Calculated properties

| Formula | Space group | Case | Functional | Remark | Result | observed |
|---|---|---|---|---|---|---|
| Fe3Rh | Fm-3m | lattice fixed to that of Fe3Al | GGA-PBEsol | - | net spin moment 2.2 μB/atom | unstrained Fe0.75Rh0.25 (alloy): saturation moment per atom 2.39 μB (0 K) |
| rhombohedral LaAlO3 | R-3c | - | LDA (VWN) | - | calculated energy band gap 4.0 eV | band gap 5.6 eV (perovskite) |
| CdZn5O6 | P3m1 | at 4 GPa | GGA-PBE | - | lattice parameter along the a axis 3.293 angstrom; unit-cell parameter c 16.23 angstrom; crystallographic density D_x 5.832 g/cm3; average nearest-neighbour interatomic distance 1.994 angstrom; shortest Cd–X distance (X in the first shell) 2.155 angstrom; maximum distance from Cd to its first-shell neighbors 2.217 angstrom | - |
| Ca4NSbBr2 | I-4m2 | under 2 GPa | optB86b-vdW | - | effective mass of electrons 0.39 m0 | - |
| ordered Mg0.5Zn0.5O | C2/m | - | GGA-PBE | - | lattice parameter along the a axis 10.07 angstrom; cell length b 3.037 angstrom; unit-cell parameter c 5.247 angstrom; crystallographic density D_x 5.115 g/cm3; average nearest-neighbour interatomic distance 2.133 angstrom; conventional unit cell angle β 100.0 degrees | - |
| bismuth arsenide (BiAs) | R3m | lattice fixed to that of BiSb | PET-OMAD-S (machine-learned potential) | - | lowest optical-branch frequency at the BZ center (negative for an imaginary mode) 95.57 cm-1 | - |
| ordered As2S1.5Se1.5 | - | 2D sheet, in-plane ε_xx = ε_yy = +1% | HSE06@PBE | doubtful | electron affinity 4.3 eV | - |
| Fe2Co4AgSi | R-3m | - | GGA-PBEsol | - | ΔE_f -0.1 eV atom⁻¹ | - |
| Ge2BiGaTe5 | P3m1 | P3m1 configuration, 10% heteroatomic pairs | SCAN | - | calculated energy band gap 0.0 eV | - |
| CaMg2Bi2 | P-3m1 | +1.5% uniaxial strain along [0001] | LDA (VWN) | - | effective mass of electrons 0.03 m0 | - |
| TiSiC2 | P3m1 | - | PET-OMat-S (machine-learned potential) | - | Hill-averaged shear modulus G_H 78.67 GPa; VRH-averaged elastic modulus E 205.3 GPa; single-crystal elastic constant C11 323.1 GPa; single-crystal elastic constant C12 105.5 GPa; single-crystal elastic constant C13 97.08 GPa; single-crystal elastic constant C33 330.0 GPa | - |
| copper selenate (CuSeO4) | Cmcm | - | PBE+D3(BJ) | - | largest local spin magnetic moment μ_spin 0.640 μ_B | CuSeO4 (Pnma): ordered moment 0.9 μB (for Cu, 7.2 K) |
| GaAlP2 | R3m | +1.2% shear strain between [0001] and [1-100] | GGA-PBEsol | - | m_h* (harmonic average over directions) 0.284 m0; E(ε) − E(0) 0.361 meV/atom; shear stress τ 0.468 GPa | - |
| Fe2GaN | P21 | +3% biaxial strain in the (010) plane, other dimensions held | GGA-PBEsol | - | calculated energy band gap 0.0 eV | - |
| ZnCdNb2O7 | Imma | - | GGA-PBE | doubtful: it includes the strain energy of another functional's geometry | ΔE_f -2.2 eV atom⁻¹ | - |
| Y2InN3 | P-3m1 | uniaxial strain ε = +2% along [0001] | GGA-PBE | - | average volume per atom 14 Å^3/atom | - |